DFT results

Q: What does r2SCAN give for a neutral In-on-Cd antisite defect in defect chalcopyrite In2CdSe4 (35-atom cell)?
A: The average outward displacement of the defect's nearest neighbors is 0.000 Å and the largest host-atom relaxation distance is 0.049 Å.

Task: estimate the PBE+D3(BJ) result for the neutral Ta vacancy in NbTaS3Se (P3m1, trigonal) (24-atom cell).
Answer: average outward displacement of the defect's nearest neighbors 0.048 Å and largest host-atom relaxation distance 0.535 Å

Task: estimate the PBE result for the neutral Zn vacancy in spinel Ga2ZnO4 (Fd-3m, cubic) (28-atom cell).
Answer: average outward displacement of the defect's nearest neighbors 0.118 Å and largest host-atom relaxation distance 0.125 Å

Task: estimate the r²SCAN+D3(BJ) result for the neutral S vacancy (site 1 of 7) in Mo2W2S7Te (P3m1, trigonal) (36-atom cell).
Answer: average outward displacement of the defect's nearest neighbors 0.005 Å and largest host-atom relaxation distance 0.095 Å

Q: What does PBEsol give for the neutral In vacancy (site 3 of 3) in ordered In0.5Al0.5N (P3m1, trigonal) (36-atom cell)?
A: The average outward displacement of the defect's nearest neighbors is 0.088 Å and the largest host-atom relaxation distance is 0.238 Å.

Task: estimate the PBE result for a neutral Co-on-Ga antisite (12-fold site) in TiCoGa5 (P4/mmm) (28-atom cell).
Answer: average outward displacement of the defect's nearest neighbors -0.072 Å and largest host-atom relaxation distance 0.178 Å

Q: What does PBEsol give for a neutral Sn-on-As antisite defect in SnZnPAs (P3m1, trigonal) (36-atom cell)?
A: The average outward displacement of the defect's nearest neighbors is 0.071 Å and the largest host-atom relaxation distance is 0.202 Å.

Q: What does PBEsol give for the neutral Zn vacancy in ordered ZnS0.5Se0.5 (P-4m2, tetragonal) (32-atom cell)?
A: The average outward displacement of the defect's nearest neighbors is -0.125 Å and the largest host-atom relaxation distance is 0.211 Å.